CuAgHgSnTe4 (I-4) / SevenNet-0 (machine-learned potential) / minimum optical phonon frequency ω_min at the Γ point (imaginary modes negative): 32.03 1/cm